GGA-PBEsol gives the (0001) surface of barium manganese arsenide (BaMn3As3) (space group P63/m, #176) (thickness t = 6.1 Å) an electron affinity of 3.8 eV.
rMGGAC gives a sheet of tungsten(IV) telluride an ionization energy of 4.9 eV.
MS0 gives a (001) film of Au2Cu3 intermetallic (approximately 15 Å thick, with Ag on the outermost Au sites) a work function of 4.2 eV.
GGA-PBEsol predicts that ZrNb5Au2 intermetallic (space group P-4m2, #115) has a volume of 18 Å³/atom.
GGA-PBEsol gives TiAuAl intermetallic (space group I4mm, #107) a density of states within about 0.4 eV of the Fermi level of 0.624 states/eV per atom.
r2SCAN meta-GGA predicts that Cd incorporated on the Zn sublattice (Cd_Zn) (site 1 of 2) in magnesium zinc oxide (Mg5Zn3O8) (space group R-3m, #166) (11.1% Cd-doped) has a theoretical widest gap near the Fermi level of 2.474 eV and a theoretical gap between filled and empty levels of 2.474 eV.
optB88-vdW predicts that the (100) surface of lanthanum iridium germanide (LaIr2Ge2) (space group P4/nmm, #129) (thickness t = 4.3 Å) (remark: doubtful: it includes the strain energy of another functional's geometry) has a surface energy of 1.3 J/m2.
r2SCAN meta-GGA gives Pb2CdSSe2 (110) (space group I4mm, #107) (thickness t = 11.9 Å) an ionization energy of 4.6 eV.
r2SCAN meta-GGA predicts that Tl substituting for Ga (4-fold site) in Sr2Ni4Ga3Sn (space group C222) (1 in 9) has a density of states within about 0.4 eV of the Fermi level of 0.566 states/eV per atom.
r2SCAN+rVV10 predicts that Ge incorporated on the Al sublattice (Ge_Al) in normal spinel magnesium aluminium oxide (1 of 16 replaced) (remark: doubtful: it includes the strain energy of another functional's geometry) has a substitution energy of 6.6 eV.
PET-OMAD-S (machine-learned potential) gives MgSbAs (space group Cmc21, #36) a bulk modulus of 47 GPa.
DFT-LDA predicts that the (100) surface of CaMnAsH (space group P4/nmm) (3.8 Å film) has a net magnetic moment of 0.8 μB/atom.
vdW-DF predicts that Se incorporated on the P sublattice (Se_P) in trimolybdenum phosphide (space group I-42m, #121) (25% Se-doped) has a density of states within about 0.4 eV of the Fermi level of 0.754 states/eV per atom.
rev-vdW-DF2 predicts that the (010) surface of TaPd2 (space group Immm) (3.8 Å film) has a work function of 5.2 eV.
r2SCAN meta-GGA gives Au incorporated on the Hg sublattice (Au_Hg) in TlHgAsS3 (space group Cmce, #64) (1 of 4 replaced) (remark: doubtful) a net spin moment of the cell of 0.111 μB and a largest spin moment on one atom of 0.030 μB.
MGGAC predicts that the (11-20) surface of barium thallium arsenide (BaTlAs) (space group P3m1, #156) (thickness t = 11.5 Å) has an electron affinity of 2.7 eV.
r2SCAN meta-GGA gives a neutral Ni vacancy (V_Ni) (site 4 of 4) in Hf2PdNi9 intermetallic (space group P4/mmm, #123) (supercell of 48 atoms) a density of states within about 0.4 eV of the Fermi level of 0.767 states/eV per atom, a spin polarisation near the Fermi level of -45.89 %, a net spin moment of the cell of 8.793 μB and a largest spin moment on one atom of 0.807 μB.
GGA-PBEsol predicts that Mo substituting for Sn in LiNbO3-type ZnSnO3 (space group R3c) (1 in 8) has a substitution energy of 0.4 eV.
GGA-PBEsol gives the (110) surface of indium tin selenide (InSn3Se4) (space group P4/mmm, #123) (thickness t = 14.8 Å) a work function of 4.2 eV.
r2SCAN meta-GGA predicts that a neutral O vacancy in CaRuO4 (space group I41) (24-atom cell) has a net spin moment of the cell of 0.000 μB and a largest spin moment on one atom of 1.021 μB.
r2SCAN meta-GGA gives the (110) surface of titanium tantalum carbide (Ti4Ta2C5) (space group C2/m, #12) (thickness t = 13.3 Å) a mean distance to the nearest neighbour of 2.064 Å, a distance between the film's outermost nuclei of 12.31 Å and a shortest distance between two atoms of 1.977 Å.
r2SCAN+SOC predicts that Pd2Cu7 intermetallic (space group P-31m, #162) has a density of states within about 0.2 eV of the Fermi level of 0.345 states/eV per atom.
BEEF-vdW predicts that a neutral Y vacancy (V_Y) (next to 12 Ni and 4 Y) in MgY3Ni8 intermetallic (space group Cm, #8) (supercell of 36 atoms) has a density of states within about 0.4 eV of the Fermi level of 0.871 states/eV per atom.
r2SCAN+D3(BJ) predicts that B incorporated on the S sublattice (B_S) in LaCu2Bi2S2O4 (space group C2/m, #12) (1 of 8 replaced) has a lattice constant a of 5.537 Å, a lattice constant b of 5.537 Å, a lattice constant c of 12.07 Å, a mean distance from the doped site to its 4 nearest neighbours of 1.965 Å and a change in volume per atom of -0.696 %.
vdW-DF2 predicts that the (100) surface of MnPd10 intermetallic (space group C2/m, #12) (thickness t = 13.4 Å) (remark: doubtful: it includes the strain energy of another functional's geometry) has a surface energy of 1.1 J/m2.
GGA-PBEsol gives TiCr2MnO8 (space group Cm) a volume of 11 Å³/atom.
AM05 predicts that a neutral Al-on-Ni antisite in Pt3Ni2CuAl6 (space group Cmmm) (24-atom cell, from the pure elements) (remark: doubtful: it includes the strain energy of another functional's geometry) has a formation energy of 1.4 eV.
PBEsol+SOC gives a neutral vanadium vacancy (Vac_V) in calcium cobalt vanadium oxide (CaCo3V4O12) (space group Im-3, #204) (supercell of 40 atoms) (remark: doubtful: the cells may be in different spin or electronic states, so their differences needn't come from the stated change) a net spin moment of the cell of 15.43 μB and a largest spin moment on one atom of 2.436 μB.
HSE06 hybrid DFT predicts that Ga4Al2P3Sb3 (space group P3m1, #156) has a theoretical widest gap near the Fermi level of 0.220 eV and a theoretical gap between filled and empty levels of 0.220 eV.
MGGAC gives Ag8As (space group I4/mmm) a density of states within about 0.4 eV of the Fermi level of 0.286 states/eV per atom.
r2SCAN meta-GGA gives the (110) surface of V5Cr3 intermetallic (space group P4/mmm, #123) (thickness t = 10.2 Å) a surface energy of 3.0 J/m2.
optB88-vdW gives Ga substituting for Al in SrRhAl4Si2 (space group P4/mmm) (1 in 16) (remark: doubtful: it includes the strain energy of another functional's geometry) a substitution energy of 0.4 eV.